First-principles data

With HSE06, we obtain for RbKCl₂F₁₂ in #148 (biaxially strained by -1% in the (112̄0) plane) a theoretical lowest direct bandgap of 4.641 eV.

Calculations on KLiSn₄Br₁₀ in #97 with HSE06@PBE yield a theoretical lowest direct bandgap of 3.234 eV.

With GLLB-SC, we obtain for Sr2Ca2AsBiO in I4mm (-1.5% biaxial strain in the (110) plane) a theoretical lowest direct bandgap of 2.153 eV.

With PBEsol, we obtain for Pb₃Te₂Br₂ in #12 (biaxially strained by -1.5% in the (001) plane) a theoretical lowest direct bandgap of 1.040 eV.